First-principles data

Al3Sc (space group Pm-3m), O interstitial defect adjacent to a missing Al atom, in a hole beside the vacant site by RPBE (remark: not checked against measurements) → formation energy relative to that of O's most stable site (extreme Al-rich limit, where a native defect costs no energy) 1.36 eV, formation energy relative to that of O's most stable site (extreme Sc-rich limit, where a native defect costs no energy) 0.39 eV, formation energy relative to that of O's most stable site (chemical potentials midway between their two extremes) 0.76 eV
RuAl (space group Pm-3m), O interstitial defect adjacent to a missing Ru atom, in a hole beside the vacant site by r2SCAN (remark: not checked against measurements; a lower pair with a displaced host atom isn't counted) → formation energy relative to that of O's most stable site (extreme Ru-rich limit, where a native defect costs no energy) 1.07 eV, formation energy relative to that of O's most stable site (extreme Al-rich limit, where a native defect costs no energy) 0.12 eV, formation energy relative to that of O's most stable site (chemical potentials midway between their two extremes) 0.59 eV